Benchmark for Pr3Ga5O12 (Ia-3d)

### Density
| source | value | notes |
|---|---|---|
| lab | 6.4 g/cm³ | garnet |
| DFT (PBEsol) | 6.45 g/cm³ | calculated |
| r2SCAN meta-GGA | 6.4 g/cm³ | calculated |